First-principles data

When an N vacancy with added F near the interface of Si3N4 on Si(001) (2.1 Å into the amorphous Si3N4 from interface 1) is calculated with HSE06 (remark: one site in one model), the net spin polarization N↑ − N↓ in charge state -2 is 0.00 μ_B, the shortest interatomic distance from the F atom to a bonded neighbour, Si, charge state -2 is 1.614 Å and the IAO partial charge on F (charge state -2) is -0.53 e.

When S on O's site next to Ti on Hf's site in monoclinic HfO2 (P21/c) (charge +1, spin 1/2, on the O site with 3 Hf at a mean 2.08 Å, about C1 symmetry, nucleus: O with 4 Hf at 2.15 to 2.26 Å, 2.89 Å from the atom with the most spin) is calculated with r2SCAN on HSE06 geometries (remark: this charge is never the stable one; in a test radical the isotropic part was over 25% off the all-electron value), the isotropic ¹⁷O hyperfine constant A$_{iso}$ is -14.1 MHz and the A$_{dip}$(¹⁷O) (A∥ = A$_{iso}$ + 2A_dip) is -6.41 MHz.

When the product complex (PC) for HfH$_2$F$_2$ + H$_2$ → HfH$_3$F + HF (protolysis, gas phase) (multiplicity: singlet) is calculated with ωB97X-D3(BJ), the relative entropy at 298 K and 1 bar (vs. separated reactants) is -92.4 J/(mol K) and the sum of Hirshfeld charges on the atoms of the first reactant is -0.05 e.

We ran DD-PBE0 on HSE06 geometries on the lithium-calcium pair (Li$_\text{Ga}$–Ca$_\text{Ga}$) in monoclinic gallium sesquioxide (S = 1/2 center of charge 0 and roughly C1 symmetry, on one Ga site coordinated by 4 O at 1.84 Å on average and another by 6 O at 2.00 Å on average) and found that its summed spin population Σρ(Ca) is 0.00 electrons, its summed spin population Σρ(Ga) is 0.00 electrons, its summed spin population Σρ(Li) is 0.00 electrons and its summed spin population Σρ(O) is 1.00 electrons.

We ran ωB97M-V//ωB97X-D3(BJ) on the product complex of the gas-phase silylation Ir(cod)Cp + SiH4 → Ir(SiH3)(cod) + CpH (singlet; cod: 1,5-cyclooctadiene) (remark: not checked against measurements) and found that its relative enthalpy ΔH at 298 K (isolated reactants taken as zero) is -12.8 kJ mol⁻¹.

We ran PBEsol on the band of the antisymmetric C-H stretch of CH3 bonded to C (the highest in wavenumber of 3 such; one mode per cell) at the reacting site after the step ZnEt2 → ZnEt* + Et* on clean Mo(110) (computational cell 1.1 nm² in area) (remark: such values missed their lab check in r2SCAN+rVV10; the product may have lower forms) and found that its ω$_{harm}$ is 3051 cm^-1.

When splitting of chemisorbed CHOH into adsorbed COH and a hydrogen adatom on Al-terminated NiAl(100) is calculated with r2SCAN+rVV10//rev-vdW-DF2 (remark: not checked against measurements), the energy of reaction with all species adsorbed separately is 0.46 eV.

We ran HSE06 on B on Si's site next to Se on Si's site in diamond cubic Si (Fd-3m) (net spin 0 μB at charge +1 and 1 μB at charge 0) (remark: such energies were too low in their lab check) and found that its vertical emission energy for radiative electron capture at charge state +1 is 0.24 eV, its vertical defect-to-conduction-band transition energy, initial charge 0 is 0.30 eV, its vertical photoluminescence energy for hole capture at charge 0 is 0.84 eV and its optical ionization energy (vertical) for hole detrapping from charge +1 is 0.90 eV.